Simulation summary

Q: What does DFT (r2SCAN) give for K2CuMn2(SH)S3 (space group Cm, No. 8)?
A: The atomic volume is 21.1 Å3/atom.

Q: What does r2SCAN+rVV10 give for Hf6AlP2 (space group P4/ncc, No. 130)?
A: The atomic volume is 18.2 Å3/atom.

Q: What does r2SCAN+rVV10 give for Ga2WN4 (space group R-3)?
A: The atomic volume is 13.6 Å3/atom.

Task: estimate the r2SCAN+rVV10 result for Mo3As5 (space group Cm, No. 8).
Answer: atomic volume 17.3 Å3/atom

Q: What does DFT (r2SCAN) give for CsBiMoSe5 (space group P1, No. 1)?
A: The atomic volume is 32.2 Å3/atom.

Task: estimate the DFT (r2SCAN) result for MnFeGe2 (space group C2/m, No. 12).
Answer: atomic volume 14.7 Å3/atom

Task: estimate the DFT (r2SCAN) result for VCrMn4Ge2C2 (space group Amm2).
Answer: atomic volume 11.8 Å3/atom

Task: estimate the DFT (r2SCAN) result for Ru2AgGe (space group P21, No. 4).
Answer: atomic volume 14.9 Å3/atom